Computed values

Compound	Space group	Method	V/N [Å^3/atom]
FeOs4AlB2	P-6m2	DFT-r2SCAN	12.0